Simulation summary

## GaN(0001), with three F for every four top Ga atoms, after adsorbing 3.8 HF per nm², reaction HF(g) → HF(surface, split or whole), 1.05 nm² cell
r²SCAN+rVV10 results
remark: not checked against measurements; a rebuilt layer, which a real surface needn't reach; the polar slab has an unscreened field
integral reaction energy at this coverage, averaged from zero coverage: -1.69 eV
ΔEr averaged over the coverage interval starting at 1.9 nm⁻² and ending at this coverage: -1.66 eV

## dimerized Ge(100)-(2×1) surface with one Cl per dimer atom, after 3.1 O/nm² are adsorbed, reaction H2O(g) → O(surface) + H2(g), 1.28 nm² cell
RPBE//r²SCAN+rVV10 results
remark: r2SCAN+rVV10 missed its lab check on metals; a rebuilt layer, which a real surface needn't reach
integral reaction energy at this coverage, averaged from zero coverage: 0.56 eV